First-principles data

Compound; System; Method; WBI(Si–N_leaving); Charge of the central Si in Knizia's intrinsic atomic orbital scheme [e]; net atomic charge of the leaving N from IAO population analysis [e]; WBI(Si–O, new bond)
intermediate 2 for H₃O⁺-promoted hydrolysis of the Si–N bond of Si(NH₂)₃–NH₂, a cluster model of silicon nitride, in water; "6 further explicit waters, etchant at 1 mol/L, associative path; at this point: adduct"; ωB97M-V/SMD//B3LYP-D4; 0.38; 1.73; -0.77; 0.55